Within r2SCAN-D4//ωB97X-D3(BJ), the reactant complex of the gas-phase abstraction Co(tmeda)Cl2 + OH → Co(CH3N(CH3)CH2CHN(CH3)CH3)Cl2 + H2O (triplet; tmeda: tetramethylethylenediamine) (remark: not checked against measurements; spin-contaminated) is found to have a H − H(separated reactants) at 298 K of -181.9 kJ mol⁻¹. A pair made of silicon incorporated on the hafnium sublattice and magnesium incorporated on the hafnium sublattice in baddeleyite-type HfO<sub>2</sub> (charge -1, spin 1/2, about C1 symmetry, nucleus: Si with 5 O at 1.67 to 1.84 Å, part of the defect, 1.72 Å from the atom with the most spin) was studied in PBEsol on HSE06 geometries (remark: this charge is never the stable one), where its integrated spin magnetization in the atom's Voronoi volume equals -0.001 electrons. the transition state of boron in-diffusion at the Al–Ru-terminated RuAl(110) surface (1.3 B atoms/nm², between its most stable site on the surface and that up to 2.15 Å deep) was studied in rev-vdW-DF2, where its largest host-lattice atomic displacement u<sub>max</sub> equals 1.20 Å and its host-lattice strain energy equals 1.74 eV. A Ga atom (with a share of the trapped electrons; neighbours O at 1.99, 2.05, 2.06 and 2.18 Å; nearest metal Ga at 2.64 Å; 1.58 Å from the defect) at an O vacancy with one H 2.1 Å away (charge -1; as H on metal; the missing O was bonded to 2 Ga and 1 Zn; the metals nearest to the vacant site are Ga at 1.6 Å, Zn at 1.9 Å, Ga at 1.9 Å, Ga at 2.7 Å and Zn at 3.4 Å) in a-InGaZnO (In:Ga:Zn = 2:1:1) was studied in r2SCAN ΔSCF (remark: not checked against measurements; a learned potential made the glass; it may ionize in a larger cell; metals trap two of the electrons, and in HSE06 such forms are almost never as stable as charge +1; without the cell's charged background, about 0.2 eV higher per unit of positive charge), where its Ga 2p binding energy relative to the average for gallium in the defect-free film equals -0.23 eV. Within DFT (r2SCAN), cleavage on the (211) plane of cubic Nb (space group Im-3m) (cut between atomic planes 1.35 Å apart) (remark: r2SCAN probably overstates the clean faces' magnetism) is found to have a rigid-body separation energy E<sub>sep</sub> at a crack opening of 1.4 Å of 3.042 J/m2, a rigid-body separation energy E<sub>sep</sub> at a crack opening of 1.9 Å of 3.932 J/m2, a rigid-body separation energy E<sub>sep</sub> at a crack opening of 2.6 Å of 4.670 J/m2, a rigid-body separation energy E<sub>sep</sub> at a crack opening of 3.6 Å of 5.111 J/m2 and an energy per unit area to pull the two halves far apart without relaxation of 5.324 J/m2. A free-standing 1.1 nm thick (11-20) film of hexagonal Co (space group P6<sub>3</sub>/mmc) (9 atomic layers) was studied in DFT (PBEsol), where its relaxed interlayer distance between layers 1 and 2 from the top equals 1.096 Å, its relaxed interlayer distance between layers 2 and 3 from the top equals 1.272 Å and its relaxed interlayer distance between layers 3 and 4 from the top equals 1.225 Å. gaseous PtOCl2(CO)2 was studied in PBE0-D3(BJ)//ωB97X-D3(BJ) (remark: the singlet is spin-contaminated, so the true gap may be twice this; a species has a lower, rearranged form; strong spin-orbit coupling is left out), where its E(singlet) − E(triplet) equals 7.6 kJ mol⁻¹. Within LAK on r2SCAN geometries, an In atom (bonded to 5 O; to 6 O without the defect; 3.43 Å from the defect) at an O vacancy with one H 3.2 Å away (charge -1; as H on metal; the missing O was bonded to 4 In; the metals nearest to the vacant site are In at 1.8 Å, In at 1.8 Å, In at 2.4 Å, In at 3.8 Å and In at 3.8 Å) in non-crystalline In-Ga oxide of metal composition In:Ga = 3:1 (remark: such values missed their lab check, which had only other elements; a learned potential made the glass; metals trap two of the electrons, and in HSE06 such forms are almost never as stable as charge +1) is found to have a ¹¹⁵In nuclear quadrupole coupling constant (C_Q) of 302 MHz.